Calculated properties

| Crystal | Space group | System | Theory | Magnetization M [μB/atom] |
|---|---|---|---|---|
| FePt4(100) slab | I4/m, #87 | 12.2 Å film | DFT (LDA) | 0.78 |
| TiCoNiGa(110) slab | F-43m, #216 | 8.2 Å film | AM05 | 0.00 |
| FeCu4Se4 | I-42m, #121 | - | rMS-RPBEl | 0.44 |
| U2N2Te(101) slab | I4/mmm, #139 | 3.7 Å film | PBEsol+D3(BJ)-ATM | 0.80 |
| MnRh5In4(101) slab | P4/mmm, #123 | 6.2 Å film | DFT-PBEsol | 0.45 |
| Fe2Ni | Pnma, #62 | - | DFT (r2SCAN) | 2.08 |
| U2PN2(11-20) slab | P-3m1, #164 | 7.5 Å film | DFT (r2SCAN) | 0.60 |
| MnNi6In | P4/mmm | - | DFT (r2SCAN) | 0.81 |
| MnCo3Ga2 | Cmmm | (010) surface, 17.8 Å film | DFT (r2SCAN) | 0.99 |
| CoCu5Al | R3m | (11-20) surface, 5.1 Å film | DFT (r2SCAN) | 0.28 |
| FeCoGe4 | Cmmm | - | hybrid DFT (HSE06) | 0.27 |
| TiRh2Al3 | - | thin (110)-oriented layer, about 8 Å thick (on the ordered crystal's own axes), with Co for the outermost Al | DFT-PBEsol | 0.19 |